Simulation summary

zincite (zinc(II) oxide), lithium–copper defect pair (Li<sub>Zn</sub>–Cu<sub>Zn</sub>), charge 0, spin 1, about Cs symmetry, nucleus: Zn with 4 O at 1.96 to 1.97 Å, 3.21 Å from the atom with the most spin, mean of 2 alike | r²SCAN on HSE06 geometries | eQV_zz/h (⁶⁷Zn) 4.33 MHz | Voronoi spin population of the atom 0.008 electrons
alpha-aluminum oxide, zinc–nitrogen defect pair (Zn<sub>Al</sub>–N<sub>O</sub>), charge +1, spin 1/2, about C1 symmetry, nucleus: Zn with 4 O at 1.84 to 2.01 Å and 1 N at 2.22 Å, part of the defect, 2.22 Å from the atom with the most spin | HSE06 (remark: this charge is never the stable one) | eQV_zz/h (⁶⁷Zn) -27.9 MHz | asymmetry parameter of the electric-field-gradient (EFG) tensor 0.15 | Voronoi spin population of the atom 0.021 electrons | s-projected spin magnetization within the atom's PAW sphere -0.004 electrons | N<sub>p</sub>↑ − N<sub>p</sub>↓ in the atom's PAW sphere -0.004 electrons | d-orbital spin population in the atom's PAW sphere 0.026 electrons
beta-gallium(III) oxide (space group C2/m, no. 12), zinc–sulfur defect pair (Zn<sub>Ga</sub>–S<sub>O</sub>), charge 0, spin 1/2, on the Ga site with 4 O at a mean 1.84 Å and the O site with 3 Ga at a mean 1.91 Å, about Cs symmetry, nucleus: Zn with 3 O at 1.87 to 1.89 Å and 1 S at 2.31 Å, part of the defect, 2.31 Å from the atom with the most spin | HSE06 (remark: this charge is never the stable one) | eQV_zz/h (⁶⁷Zn) 42.8 MHz | asymmetry parameter of the electric-field-gradient (EFG) tensor 0.11 | Voronoi spin population of the atom 0.021 electrons | s-projected spin magnetization within the atom's PAW sphere -0.004 electrons | N<sub>p</sub>↑ − N<sub>p</sub>↓ in the atom's PAW sphere 0.002 electrons | d-orbital spin population in the atom's PAW sphere 0.017 electrons
zinc blende silicon carbide, zinc incorporated on the silicon sublattice (Zn<sub>Si</sub>), 3C polytype, charge +1, spin 3/2, about Td symmetry, nucleus: Zn with 4 C at 2.07 Å, part of the defect, 2.07 Å from the atom with the most spin | PBEsol on HSE06 geometries | eQV_zz/h (⁶⁷Zn) 0.00 MHz | Voronoi spin population of the atom 0.207 electrons
zinc blende gallium(III) phosphide, vacancy–zinc defect pair (v<sub>P</sub>–Zn<sub>Ga</sub>), charge +1, spin 1/2, about C3v symmetry, nucleus: Zn with 3 P at 2.30 Å, part of the defect, 4.32 Å from the atom with the most spin | PBEsol on HSE06 geometries (remark: this charge is never the stable one) | eQV_zz/h (⁶⁷Zn) 57.9 MHz | Voronoi spin population of the atom 0.050 electrons
wurtzite AlN (space group P63mc), Zn on Al's site next to interstitial H, charge -1, spin 1/2, about Cs symmetry, nucleus: Zn with 4 N at 2.01 to 2.04 Å, part of the defect, 2.37 Å from the atom with the most spin | r²SCAN on HSE06 geometries (remark: this charge is never the stable one) | eQV_zz/h (⁶⁷Zn) -3.35 MHz | Voronoi spin population of the atom 0.000 electrons
IGZO (space group P2/m, no. 10), tungsten incorporated on the indium sublattice (W<sub>In</sub>), Ga and Zn ordered in rows, charge +2, spin 1/2, on the In site with 6 O at a mean 2.19 Å, about Ci symmetry, nucleus: Zn with 4 O at 1.96 to 2.06 Å, 3.58 Å from the atom with the most spin, mean of 2 alike | HSE06 (remark: sensitive to the k-mesh) | eQV_zz/h (⁶⁷Zn) 10.1 MHz | asymmetry parameter of the electric-field-gradient (EFG) tensor 0.24 | Voronoi spin population of the atom 0.002 electrons | s-projected spin magnetization within the atom's PAW sphere 0.001 electrons | N<sub>p</sub>↑ − N<sub>p</sub>↓ in the atom's PAW sphere 0.001 electrons